Calculated properties

compound & system & theory & remark & isotropic component of the boron-11 hyperfine interaction [MHz] & A$_{dip}$(¹¹B) (A∥ = A$_{iso}$ + 2A_dip) [MHz] \\
\hline
cubic boron nitride & V$_{B}$ defect, charge -2, spin 1/2, about C3v symmetry, nucleus: B with 4 N at 1.48 to 1.61 Å, 4.02 Å from the atom with the most spin, mean of 3 alike & HSE06 & in a test radical the isotropic part was over 25% off the all-electron value & 0.22 & 0.71 \\